Calculated properties

(11-20)-oriented PtNi3Al6 surface (P3m1), 6.1 Å film by MACE-MPA-0 (machine-learned potential) -> surface energy per unit area 1.5 J/m²
wolframite-type FeMoO4 (P2/c), (001) surface, 9.8 Å film by HSE06 (remark: doubtful: it includes the strain energy of another functional's geometry) -> surface energy per unit area 0.5 J/m²
(1 0 0)-oriented Sc2Mn2Ga2C surface (C2/m), 13.0 Å film by PBEsol (remark: doubtful) -> surface energy per unit area 2.2 J/m²
(1 1 0)-oriented VMn2Ga surface (Fm-3m), 8.1 Å film by LDA (remark: doubtful: it includes the strain energy of another functional's geometry) -> surface energy per unit area 2.5 J/m²
(1 0 0)-oriented La2ReO5 surface (I4/m), 8.9 Å film by PBEsol -> surface energy per unit area 1.2 J/m²
(10-10)-oriented PdPtSb2 surface (P-3m1), 3.6 Å film by r2SCAN+SOC (remark: doubtful: it includes the strain energy of another functional's geometry) -> surface energy per unit area 0.7 J/m²
Ti4RuPd (P4/mmm), (110) surface, 8.6 Å film by r2SCAN -> surface energy per unit area 2.2 J/m²
(10-10)-oriented Y2ZrN3 surface (P-3m1), 5.8 Å film by vdW-DF3-opt2 (remark: doubtful: it includes the strain energy of another functional's geometry) -> surface energy per unit area 2.4 J/m²
Mg3N2 (R-3c), (11-20) surface, 8.1 Å film by SevenNet-0 (machine-learned potential) -> surface energy per unit area 1.3 J/m²
(1 1 0)-oriented Co4PtNi4 surface (I4/mmm), 15.9 Å film by PET-OMat-S (machine-learned potential) -> surface energy per unit area 2.7 J/m²
GaTaO4 (Pna21), (010) surface, 13.9 Å film by r2SCAN -> surface energy per unit area 1.8 J/m²
(0 1 0)-oriented VCr5 surface (Cmmm), 12.0 Å film by MACE-MPA-0 (machine-learned potential) -> surface energy per unit area 3.2 J/m²
TiMoSn (I4/mmm), (110) surface, 6.7 Å film by r2SCAN+D3(BJ) (remark: doubtful: it includes the strain energy of another functional's geometry) -> surface energy per unit area 2.0 J/m²
(1 0 1)-oriented ZrNb2N surface (P4/nmm), 9.4 Å film by PBEsol -> surface energy per unit area 2.6 J/m²
(11-20)-oriented HgGeSe surface (P3m1), 5.9 Å film by r2SCAN (remark: doubtful: it includes the strain energy of another functional's geometry) -> surface energy per unit area 0.1 J/m²
(1 0 1)-oriented IrPtSn4 surface (P4/mmm), 14.8 Å film by r2SCAN -> surface energy per unit area 0.7 J/m²